First-principles data

NH2- and NH-terminated a-Si3N4 (rearranged structure), one impact of a neutral 5 eV Cl atom, incident along the normal, aimed at a point 0.1 Å from the highest Si atom, on a line that passes 0.60 Å from H 0.7 Å above the top and 0.66 Å from N at the top, slab at 0 K; r²SCAN molecular dynamics (remark: the total energy wasn't well conserved; one trajectory, not a mean; a learned potential made the glass); maximum E_recoil over all Si atoms of the slab 0.65 eV; maximum E_recoil over all N atoms of the slab 1.79 eV; maximum E_recoil over all H atoms of the slab 1.34 eV
α-quartz SiO2(0001) with 9.7 geminal silanols per nm² and an OH-for-Cl exchange density of 6.3 nm⁻², one impact of a neutral 50 eV Ar atom, normal incidence, impact parameter 1.52 Å to Cl (0.7 Å above the top) and 1.33 Å to O (2.2 Å below the top), slab at 0 K; r²SCAN molecular dynamics (remark: the total energy wasn't well conserved; one trajectory, not a mean); maximum E_recoil over all Si atoms of the slab 3.96 eV; maximum E_recoil over all O atoms of the slab 10.15 eV; maximum E_recoil over all Cl atoms of the slab 5.16 eV; maximum E_recoil over all H atoms of the slab 0.29 eV